First-principles data

According to rev-vdW-DF2, substitutional Zn replacing one N atom at a depth of 0.8 Å beneath the N-terminated ε-TaN(10-11) surface (Zn relaxes off the site) (remark: this method missed its lab check on pure metals) has an E_subst(Zn_N) relative to Zn(s) and NH3(g) − 3/2 H2 of 1.55 eV and an energy of segregation from the corresponding site 4.8 Å deep to this site (negative if favorable) of -5.89 eV.